| Compound | Case | Functional | Nitrogen–sulfur bond distance in the defect center [Å] |
|---|---|---|---|
| wurtzite GaN | complex formed by a sulfur substitutional on nitrogen and the nitrogen self-interstitial, charge 0, Cs symmetry | RPBE at r2SCAN's lattice | 1.657 |